At the RPBE//rev-vdW-DF2 level, the reaction CHCCHO* → CHCCO* + H* on Rh(100) (remark: not checked against measurements) shows an energy of reaction with all species adsorbed separately of -0.28 eV.

At the rev-vdW-DF2 level, CH3C(CH3)CH3* → CH3C(CH2)CH3* + H* on the Al-terminated NiAl(100) surface (remark: not checked against measurements) shows an energy of reaction with all species adsorbed separately of -0.43 eV.

According to r2SCAN+rVV10, the etch step F2(g) → 2 F (together on the site's own Ge), with the surface's Ge-Ge (the named bond) and Ge-Ge (the named bond) parted, which frees GeBr2F2 (the first reaction of F2 near the Ge-Ge back bond of (*Ge)2GeBr2; once the site has reacted with 1 Br2) on Ge(111), with one Br on each top Ge atom (1.25 nm² cell) (remark: not checked against measurements; an adsorbed atom starts beneath the surface; includes the strain of a crowded layer) has an E(product) − E(separated reactants) of -8.36 eV.

At the rev-vdW-DF2 level, the elementary step RhCl2* → RhCl* + Cl* on RhAl(110) (Al/Rh termination, CH precoverage 7.9 nm⁻²) (1.01 nm² of surface per periodic cell) (remark: this method puts whole depositions too far uphill; the surface itself rearranges; the search may have missed a lower arrangement of the layer) shows an energy of reaction with all species adsorbed separately of 0.34 eV.